Simulation summary

Hf2ZnGa5 [Cmmm] by PET-OMAD-S (machine-learned potential) (remark: doubtful: the cell and its end members may not have kept one structure) -> energy of mixing from HfGa3 and HfZn3 in the I4/mmm structure 9.983 meV/atom